Calculated properties

compound  space group  case  functional  remark  work function Φ [eV]
tetragonal AlTa  P4/mmm, tetragonal  (110) face, 9.9 Å thick film  PBE  -  4.11
L10 AuCu  P4/mmm  (110) surface, 8.0 Å film  PBEsol  -  5.06
TaNbN2  P-6m2  (11-20) surface, 5.9 Å film  PBEsol  -  3.99
trigonal MoN2Ti  P-3m1, trigonal  (10-10) face, 4.9 Å thick film  PBEsol  -  4.41
BiSbTe3  -  Sn_Sb defect in a sheet, 1-in-4 replacement  PBE+rVV10L  -  4.94
cubic AsNiSi  F-43m, cubic  (110) face, 5.9 Å thick film  r2SCAN  -  4.97
hexagonal MoPb2  P6222, hexagonal  (0001) face, 7.6 Å thick film  r2SCAN  -  4.18
rhombohedral CPTiW  R3m, rhombohedral  (11-20) face, 4.7 Å thick film  PBE  -  4.08
orthorhombic CoPW  Pnma, orthorhombic  (001) face, 6.7 Å thick film  r2SCAN  -  4.26
CoNi3Si4  -  thin film exposing the (100) face, thickness ≈ 8 Å, indices referred to the ordered cell  LDA  -  5.21
FeSi-type RhSn  -  (001) face, 10.3 Å thick film  PBEsol  -  4.47
L12-ordered Au3Cu  -  (111) face, 11.5 Å thick film  PBEsol  doubtful: the k-mesh, or the interpolation on it, may be too coarse  5.23